Computed values

## amorphous InGaZnO4 (cooled at 3 K/ps), Ga atom (bonded to 4 O; 2.71 Å from the defect) at interstitial H (charge -1; as H on metal; nearest metals Zn at 1.5 Å, Ga at 2.5 Å, Ga at 2.7 Å, In at 2.9 Å and Ga at 3.0 Å)
LAK on r2SCAN geometries results
remark: such values missed their lab check; a learned potential made the glass; usually not the lowest form at this charge; includes a lasting rearrangement of the glass
⁷¹Ga QCC (C_Q): 11.2 MHz